Compound	Symmetry	Functional	Remark	Formation energy [eV per atom]
Pd5Zn	P-62m	DFT (LDA)	doubtful: it includes the strain energy of another functional's geometry	-0.2
Rh7Pt5	C2/m	SG4	-	0.0
Cs$_2$K$_2$TeSe	Imma, No. 74	SOGGA11	doubtful: it relaxed to a cell whose proportions differ from the given one's by over 8%	-0.9
Mg2Hg2Te3Se	Pm	DFT-PBEsol	-	-0.5
Nb4W5	I4/mmm	DFT-HSE06	-	0.0
Cr$_4$AgZnTe$_8$	F$\bar{4}$3m, No. 216	DFT-r2SCAN	-	-0.4
Cs$_2$KRhCl$_6$	Fm$\bar{3}$m, No. 225	DFT (LDA)	doubtful: it includes the strain energy of another functional's geometry	-1.7
BaAg$_4$Sb$_2$	P4$_2$/mnm, No. 136	WC	-	-0.3